Simulation summary

According to PET-OMAD-S (machine-learned potential), Ag3Al6CuSc2 in No. 187 (remark: doubtful: the cell and its end members may not have kept one structure) has an energy of mixing from ScCu2Al3 and ScAg2Al3 in the P6/mmm structure of 7.201 meV/atom. According to r2SCAN+SOC, the cubic AuBiCa(110) surface (14.5 Å thick layer) has a calculated band gap of 0.00 eV. According to mBJ, wurtzite AlSb in P63mc has a calculated band gap of 1.54 eV. In experiments on AlSb (F-43m), the band gap is 1.58 eV (indirect). According to r2SCAN+D3(BJ), the GeO3Zn ilmenite(10-11) surface (12.4 Å thick layer) has an electron affinity of 4.89 eV.